DFT results

According to DFT (r2SCAN), RuOF [P41212] has a volume per atom of 11.3 Å3/atom.